C18H16N2S3 (C2/c, no. 15)
functional: r2SCAN+rVV10
electron effective mass: 6.10 m0